DFT results

crystal; space group; case; method; calculated VBM–CBM gap [eV]
tetragonal NiAgIn4; P4/mmm; under an applied pressure of 3 GPa; HSE06; 0.00